DFT results

With hybrid DFT (HSE06), we obtain for a sulfur dopant on a fluorine site (SF) in TaZnO3F in P-1 (remark: further charges may be stable) a transition level above valence band (+3/+1) of 2.63 eV, a transition level below conduction band (+3/+1) of 3.35 eV, a transition level above valence band (+1/0) of 2.70 eV, a transition level below conduction band (+1/0) of 3.27 eV, a transition level above valence band (0/-1) of 2.71 eV and a transition level below conduction band (0/-1) of 3.26 eV.
Calculations on a (110) slab of Ag3YP2S8 in C2/c (AgS-terminated, with Ag and S beneath, from the bulk band edges) with DFT (r2SCAN) yield an electron affinity of 3.12 eV.
Calculations on a (001) slab of AlCuSc2 in P4/mmm (Sc-terminated, with Al beneath) with DFT (r2SCAN) yield a work function of 3.47 eV.
Calculations on a (100) slab of In4Se3 in Pnnm (InSe2-terminated, with InSe beneath, from the bulk band edges) with r²SCAN+rVV10 yield an electron affinity of 5.01 eV.
With hybrid DFT (HSE06), we obtain for B on Al's site next to Zr on Al's site in wurtzite AlN in P63mc a binding energy (positive if they attract) (B_Al(+1) + Zr_Al(+1) → B_Al–Zr_Al(+2)) of -0.15 eV, a binding energy (positive if they attract) (B_Al(0) + Zr_Al(+1) → B_Al–Zr_Al(+1)) of 0.17 eV, a binding energy (positive if they attract) (B_Al(0) + Zr_Al(0) → B_Al–Zr_Al(0)) of 0.44 eV and a binding energy (positive if they attract) (B_Al(0) + Zr_Al(-1) → B_Al–Zr_Al(-1)) of 0.64 eV.
With DFT (r2SCAN), we obtain for hole self-trapping in Hf3Sr2O8 in C2/m a trapping energy of 0.79 eV, a level above valence band of 2.23 eV and a distortion energy of 1.44 eV.
With hybrid DFT (HSE06), we obtain for a (14-50) slab of BaGeF6 in R-3 (terminated by F (out of BaGeF2), with half a plane of F, half a plane of F, BaGeF (out of BaGeF2) and 2 F beneath, from the bulk band edges) an electron affinity of 2.22 eV.
With DFT (r2SCAN), we obtain for a (20-1) slab of Ti5TlSe8 in C2/m (terminated by half a plane of Tl, with Se beneath) a work function of 3.92 eV.
Calculations on a (001) slab of beta-K2SO4-type ZnCs2Cl4 (Cs-terminated, with 2 Cl beneath, from the bulk band edges) with hybrid DFT (HSE06) yield an electron affinity of 0.96 eV.
Calculations on a (110) slab of A15 InNb3 (In-terminated, with Nb beneath and, on the other side, Nb-terminated, with Nb and Nb beneath) with DFT (r2SCAN) yield a mean surface energy of 2.13 J/m² and a mean tensile surface stress averaged over directions of 3.3 N/m.
Calculations on C on O's site next to Ge on Ga's site in beta-Ga2O3 in C2/m with DFT (r2SCAN) (remark: the host may rearrange around C_O–Ge_Ga(+7); C_O–Ge_Ga(+7) may not be converged; C_O–Ge_Ga(+5) may not be converged; the host may rearrange around C_O–Ge_Ga(+5)) yield a transition level above valence band (+7/+5) of -0.11 eV.
Calculations on a zirconium dopant on a tantalum site (ZrTa) in anosovite-type Ta3N5 (site 4c at 0 0.2 0.25) with hybrid DFT (HSE06) yield a transition level above valence band (+3/-1) of 0.78 eV and a transition level below conduction band (+3/-1) of 1.46 eV.
Calculations on a (114) slab of Mg4TeSe2S in P-4m2 (Mg2Se-terminated, with TeS beneath) with r²SCAN+rVV10 yield a surface energy of 0.59 J/m².
Calculations on a (010) slab of Mn3B in Cmcm (Mn-terminated, with 2 Mn beneath) with DFT (r2SCAN) yield an outer atoms move out from slab middle (Mn) of 0.00 Å.
With hybrid DFT (HSE06), we obtain for a (111) slab of Rb2B12H12 in Fm-3 (terminated by 3 H, with Rb beneath, from the bulk band edges) an electron affinity of 0.80 eV.
Calculations on a (01-12) slab of AuCoS2 in R-3m (S-terminated, with CoAu beneath, from the bulk band edges) with DFT (r2SCAN) yield an ionization potential of 5.64 eV.
Calculations on a fluorine dopant on a sulfur site (FS) in IrSbS in Pbca with r²SCAN with HSE06 band edges (remark: further charges may be stable) yield a zero phonon line (hole capture at charge 0) of 1.31 eV, a relaxation energy (hole capture at charge 0) of 0.10 eV, an emission peak if radiative (hole capture at charge 0) of 1.21 eV and an emission width at 300 K (hole capture at charge 0) of 0.17 eV.
Calculations on a (010) slab of β-CrAsO4 (terminated by half a plane of Cr, with O beneath) with r²SCAN+U yield an empty surface states below conduction bottom of 0.55 eV and a tensile surface stress averaged over directions of -0.9 N/m.
Calculations on GaIrSrBa in R3m with r²SCAN+rVV10 yield a layer spacing in the crystal of 8.44 Å and a shortest contact between layers of 4.88 Å.
Calculations on a neutral tellurium vacancy (VTe) in Cr4AlCuTe8 in F-43m (site 16e at 0.87 0.87 0.87, Te-rich) with r²SCAN+rVV10 yield a unrelaxed formation energy of 2.99 eV and a change of net moment of 2 μB.
Calculations on a (101) slab of CoBa2O4 in Pnma (terminated by 2 O, with Ba beneath) with r²SCAN+U yield an outer atoms move out from slab middle (O) of -0.21 Å.
With hybrid DFT (HSE06), we obtain for Cl on O's site in beta-V2O5 in P21/m (site 2e at 0.68 0.25 0.0) (remark: further charges may be stable) a transition level above valence band (+1/0) of 2.09 eV and a transition level below conduction band (+1/0) of 0.80 eV.
With DFT (r2SCAN), we obtain for a (100) slab of ZrLa2S5 in Pnma (S-terminated, with S and 2 La beneath) a tensile surface stress averaged over directions of 0.0 N/m.
With DFT (r2SCAN), we obtain for F migration by the vacancy mechanism in ZrO2 (tetragonal, on O's site, paired with a vacancy of O, charge +3) (remark: The guest and the vacancy have formal charges of one sign, so they may repel, and be kept together only by the definition; this method missed its lab check) a migration barrier (within the (0 0 1) plane) of 0.60 eV.